DFT results

1. As-terminated In0.5Ga0.5As(001) capped with Al2O3, As atom (bonded to 1 Al at 2.47 Å, 1 As at 2.55 Å, 1 Ga at 2.55 Å and 1 In at 2.75 Å; 2.5 Å from the defect's centre; 1.1 Å into the In0.5Ga0.5As from the interface) at an As dangling bond (backed by one Al, one Ga and one In) (charge +1; 0.9 Å into the In0.5Ga0.5As from the interface) in a stack: PBEsol ΔSCF on HSE06 geometries (remark: atoms' shifts narrowly missed their lab check; one small model of the interface; the alloy is an ordered stand-in; atoms move off their sites; the defect has rebonded away from its first site) core-level As 3d binding-energy shift (relative to the same atom without the defect) 1.10 eV, initial-state part of the As 3d shift (relative to the same atom without the defect) 1.27 eV, final-state (screening) part of the As 3d shift (relative to the same atom without the defect) -0.17 eV
2. O*-assisted conversion of Ir(acac)2* to Ir(CH3C(O)CC(CH3)O)(acac)* + OH* on Ir(211), acac: acetylacetonate: RPBE//rev-vdW-DF2 (remark: the barrier may be too low, as DFT didn't follow the whole path; the barrier may be far too high, as the path may not begin at the reactant's lowest pose) activation barrier from the separately adsorbed reactants 2.13 eV
3. reaction Ni(acac)* → Ni* + acac* on Ni(111), acac: acetylacetonate: harmonic transition-state theory on r2SCAN+rVV10//rev-vdW-DF2 (remark: the same calculation in rev-vdW-DF2 missed its lab check on barriers) log10 of the forward rate constant in s⁻¹ (200 °C) 4.8, log10 of the forward rate constant in s⁻¹ (300 °C) 6.0, log10 of the forward rate constant in s⁻¹ (400 °C) 6.8, log10 of the backward rate constant in s⁻¹ (300 °C, per site at unit coverages) 9.8
4. reaction Ru(acac)2(CO)2* → Ru(acac)(CO)2* + acac* on Ru(0001) precovered with 1.9 acac per nm², 1.59 nm² cell, acac: acetylacetonate: optB88-vdW//rev-vdW-DF2 (remark: the same calculation in rev-vdW-DF2 missed its lab check on clean surfaces' barriers; a lower path may have been missed; any barrier to entering the layer is left out; DFT didn't follow the whole path) energy of the transition state relative to the gas-phase reactant -1.46 eV
5. Ru2Al3 in I4/mmm, O bound to the Al vacancy, the lowest of the inequivalent Al sites, O next to 4 Al and 1 Ru, one Ru atom moved from its own site to a site of Al, including the vacancy's formation, O taken from H2O with release of H2, removed Al referred to the pure element: PBEsol on rescaled r2SCAN geometries (remark: not checked against measurements) solution energy (without zero-point energy) 3.33 eV, solution energy (with zero-point energy from r2SCAN) 3.11 eV
6. an interstitial O2 molecule in amorphous In-Ga-Zn oxide (In:Ga:Zn = 2:3:1), at a site beside a void where it rests at charge 0 as a triplet O2 molecule, with O bonded to no metal, and O bonded to no metal: HISS (remark: a learned potential made the glass; not checked against measurements, and a related check on crystals missed; one site in one model; includes a lasting rearrangement of the glass) transition level below conduction band (0/-2) 1.28 eV, transition level below conduction band (-1/-2) 1.24 eV
7. a-InGaZnO (In:Ga:Zn = 2:1:1), O atom (bonded to 3 In; 2.85 Å from the defect) at an O vacancy holding one H (charge +1; as H on metal; the missing O was bonded to 3 In and 1 Zn; nearest metals Zn at 1.9 Å, In at 2.2 Å, In at 2.4 Å, In at 2.6 Å and In at 3.5 Å): HSE06 on r2SCAN geometries (remark: such values missed their lab check; a learned potential made the glass) quadrupole coupling C_Q of ¹⁷O 5.30 MHz
8. non-crystalline HfO2 carrying 6.7 OH per nm² of surface, O atom (bonded to C and Si; O-C 1.42 Å, O-Si 1.64 Å) of intact adsorbed Si(OEt)4, areal coverage of 0.84 per square nanometer: HSE06 ΔSCF on r2SCAN+rVV10 geometries (remark: not checked against measurements; one small patch, and a learned potential made the glass; a bond of the surface opens) core-level O 1s binding-energy shift (relative to O bonded to C and Si in gaseous Si(OEt)4) -0.73 eV
9. the gas-phase reaction [GaCl2(NEtMe)]2 → 2 GaCl2(NEtMe): a collision-limit estimate on ωB97M(2)//PBE0-D3(BJ) (remark: not checked against measurements) log10 of an upper bound on the high-pressure rate constant in s⁻¹ (200 °C) -5.5, log10 of an upper bound on the high-pressure rate constant in s⁻¹ (300 °C) -0.8, log10 of an upper bound on the high-pressure rate constant in s⁻¹ (400 °C) 2.4
10. α-cristobalite SiO2(101) with a single-silanol surface concentration of 4.9 × 10¹⁴ cm⁻², reaction O-AlMe2* + OH → O-AlMe(OH)* + Me (ligand's substitution by a radical; following O-H* + AlMe3 → O-AlMe2* + CH4; the grafted Al is bonded to one O and one OH of the surface), A_cell = 1.63 nm²: HSE06-D3(BJ)//r2SCAN+rVV10 calculated gap of the thin slab with its surface states (before the step) 5.93 eV, highest occupied level of the slab (before the step, relative to vacuum) -7.30 eV, lowest unoccupied level of the slab (before the step, relative to vacuum) -1.37 eV, calculated gap of the thin slab with its surface states (at the transition state) 3.31 eV, calculated gap of the thin slab with its surface states (after the step, with any gaseous product gone) 6.73 eV, highest occupied level of the slab (after the step, with any gaseous product gone, relative to vacuum) -8.02 eV
11. sinoite (Si2ON2), W(i) defect, best-case growth conditions for incorporation, μ_W = 0 eV with the elemental standard state as zero: r2SCAN with HSE06 band edges (remark: a lower state may be missing; not checked against measurements) formation energy with Fermi level at valence band top (charge +1) 4.68 eV, formation energy with Fermi level at valence band top (charge 0) 7.81 eV, formation energy with Fermi level at valence band top (charge -1) 12.04 eV, formation energy with Fermi level at valence band top (charge -2) 17.42 eV, formation energy with Fermi level in mid gap 7.81 eV
12. Mo(OH)Cl4(ads) → MoOCl4(ads) + H(ads) on the Mo(111) surface: r2SCAN+rVV10//rev-vdW-DF2 (remark: the same calculation in rev-vdW-DF2 missed its lab check; only an estimate, as no saddle converged; a reactant or product has no intact minimum; further bonds break past the saddle) activation barrier from the adsorbed reactant 1.43 eV